TPSS predicts that RaAs2O6 (P-31m) has a calculated band gap Eg of 3.7 eV.
HSEsol predicts that the Cr-Ru-Ir-Ga compound CrRuIrGa (R3m) (remark: doubtful) has a calculated band gap Eg of 0.3 eV.
HSE06 hybrid DFT gives Si2CSn (Pmm2) (at a pressure of 3 GPa) a calculated band gap Eg of 0.0 eV.
r2SCAN+D3(BJ) gives C10H6Ga2F4N4 (C2/m) (+3% uniaxial strain along [001], other dimensions held) a calculated band gap Eg of 4.1 eV.
HSE06 hybrid DFT predicts that La4Zn4Al3In (Pm) (-2.25% uniaxial strain along [100], other dimensions held) has a calculated band gap Eg of 0.0 eV.
HSE06 hybrid DFT predicts that Cu3SbTe4 (Pmm2) (ordered Aem2 structure) has a calculated band gap Eg of 0.0 eV.
DFT (PBEsol) gives the Ti-Cu-Ga compound TiCu2Ga5 (I4/mmm) (ε_biax = +1% in the (001) plane) a calculated band gap Eg of 0.0 eV.
r2SCANh gives In2S3 (indium sulfide) (R-3c) (+1.5% strain along the [0001] axis, no transverse cell relaxation) a calculated band gap Eg of 1.5 eV. Experimentally, unstrained In2S3 (β, I41/amd) has a band gap of 2.0 eV (direct).
HSE06 hybrid DFT gives the Fe-Co-Pd compound FeCoPd6 (P4/mmm) (at a pressure of 5 GPa) a calculated band gap Eg of 0.0 eV.
HSE06 hybrid DFT predicts that Pd3Al (Cmmm) has a calculated band gap Eg of 0.0 eV.
PBEsol+DMFT gives monoclinic NiCo2Se4 (C2/m) a calculated band gap Eg of 0.0 eV.
r2SCAN meta-GGA predicts that WN (P63mc) has a calculated band gap Eg of 0.0 eV.
r2SCAN meta-GGA predicts that InSbTe2 (C2/m) has a calculated band gap Eg of 0.5 eV.
DD-RSH-CAM gives C10H10Cl2HgN6O2 (P-1) (at a pressure of 6 GPa) a calculated band gap Eg of 4.4 eV.
HSE06 hybrid DFT predicts that NaAgTa2N4 (sodium silver tantalum nitride) (P1) (at a pressure of 8 GPa) has a calculated band gap Eg of 2.4 eV.
r2SCAN meta-GGA gives the Co-Pt compound CoPt7 (Fm-3m) (ferromagnetic (111) sheets with alternating magnetization) a calculated band gap Eg of 0.0 eV.
HSE06 hybrid DFT predicts that the V-Ir compound V7Ir (I4/mmm) has a calculated band gap Eg of 0.0 eV.
r2SCAN meta-GGA predicts that the Fe-Mn-Pt compound Fe2MnPt (Fm-3m) has a calculated band gap Eg of 0.0 eV.
r2SCAN meta-GGA predicts that In3Ga3N3PAs2 (P1) (at a pressure of 3 GPa) has a calculated band gap Eg of 0.0 eV.
HSE06 hybrid DFT predicts that Pb3ZnS4 (lead zinc sulfide) (P4/mmm) (fixed Pb3CdS4 cell) has a calculated band gap Eg of 0.9 eV.
rev-vdW-DF2 predicts that LiH3NCl (P21) has a calculated band gap Eg of 4.9 eV.
HSEsol gives Cu4Ge (copper germanide) (P4/nbm) a calculated band gap Eg of 0.0 eV.
HSE12s+SOC predicts that ScTaN2O (P4mm) (at a pressure of 10 GPa) has a calculated band gap Eg of 2.1 eV.
PBEsol+DMFT gives the Co-In-Ni compound CoIn3Ni4 (P4/mmm) a calculated band gap Eg of 0.0 eV.
HSE06 hybrid DFT predicts that BiZnSbO (P4/nmm) (fixed YZnSbO cell) has a calculated band gap Eg of 0.0 eV.
OFR2 predicts that MgZnSn2P4O16 (C2/m) has a calculated band gap Eg of 3.0 eV.
HSE06+D3 predicts that SnF4 (C2/c) has a calculated band gap Eg of 5.5 eV.
HSE12 gives ZnS (zinc sulfide) (P63/mmc) a calculated band gap Eg of 3.4 eV. In the lab, ZnS (zincblende, F-43m) shows a band gap of 3.7 eV (300 K).
PBEsol+DMFT gives the Pd-Au-Pt compound Pd6AuPt (P4/mmm) a calculated band gap Eg of 0.0 eV.
LMBJ predicts that Zn4SSe3 (Amm2) (-1.5% uniaxial strain along [010], other dimensions held) has a calculated band gap Eg of 2.9 eV.
HSE06 hybrid DFT gives Ca2MnSe3 (Cmcm) (spins alternating (001) planes) a calculated band gap Eg of 2.7 eV.
BEEF-vdW predicts that the Ti-Ru-Al compound TiRu4Al3 (Cmcm) has a calculated band gap Eg of 0.0 eV.